Q: What does GGA-PBEsol give for a neutral vacant Cu site (Va_Cu) (12-fold site) in Cu8PdMg3 (P-4m2) (24-atom cell)?
A: The mean outward shift of the defect site's first shell of neighbours is -0.022 Å and the largest shift of a host atom is 0.074 Å.

Q: What does r²SCAN give for a neutral Ga vacancy (site 3 of 3) in InGa3Al2N6 (Cm) (36-atom cell)?
A: The mean outward shift of the defect site's first shell of neighbours is 0.241 Å and the largest shift of a host atom is 0.266 Å.

Q: What does r²SCAN give for a neutral La-on-Cd antisite in CaLaCd2 (Fm-3m) (32-atom cell)?
A: The mean outward shift of the defect site's first shell of neighbours is 0.129 Å and the largest shift of a host atom is 0.204 Å.

Task: estimate the GGA-PBE result for a neutral La vacancy (site 3 of 3) in La3YO6 (Pm) (30-atom cell).
Answer: mean outward shift of the defect site's first shell of neighbours 0.296 Å and largest shift of a host atom 0.780 Å

Task: estimate the r2SCAN+D3(BJ) result for a neutral Sn vacancy in PbSnO3 (Cmcm) (30-atom cell).
Answer: mean outward shift of the defect site's first shell of neighbours 0.286 Å and largest shift of a host atom 1.266 Å

Task: estimate the GGA-PBE result for a neutral Zn-on-Sn antisite in ZnSnN2 (R3m) (28-atom cell).
Answer: mean outward shift of the defect site's first shell of neighbours -0.023 Å and largest shift of a host atom 0.064 Å

Q: What does GGA-PBEsol give for a neutral vacant In site (Va_In) (11-fold site) in In3Ni2 (P-3m1) (30-atom cell)?
A: The mean outward shift of the defect site's first shell of neighbours is -0.089 Å and the largest shift of a host atom is 0.323 Å.

Q: What does r²SCAN give for a neutral vacant Si site (Va_Si) (next to 3 C) in Si4C3Ge (Amm2) (32-atom cell)?
A: The mean outward shift of the defect site's first shell of neighbours is 0.079 Å and the largest shift of a host atom is 1.825 Å.